Ge$_{11}$Si (Cm) | SevenNet-0 (machine-learned potential) | volume: 23 Å³/atom
AlPtCoTi (Pmmm) | MACE-MPA-0 (machine-learned potential) | volume: 14 Å³/atom